Calculated properties

SiO2(101) surface in the α-cristobalite phase with a silanol number of 4.9 OH/nm² (single silanols), etch step (*O)TiF3 + HF(g) → *OH + TiF4(g) (HF breaking the last Ti-O back bond; once the site has reacted with 2 HF; Ti in place of the reacting Si atom; the site also has a dative bond to *OH), 1.63 nm² surface cell / HSE06-D3(BJ)//r2SCAN+rVV10 with a ωB97M-V cluster correction (remark: not checked against measurements; a better way to the gas may need less) / desorption energy of the gaseous product 0.66 eV
dimer-reconstructed Si(100)-(2×1) surface with each dimer atom capped by one H, etch step (*Si)SiCl3 + Cl(g) → *Si• + SiCl4(g) (Cl• breaking the last Si-Si back bond; once the site has reacted with 2 HCl), 1.18 nm² surface cell / HSE06-D3(BJ)//r2SCAN+rVV10 (remark: not checked against measurements; its electronic state is in doubt) / desorption energy of the gaseous product 0.52 eV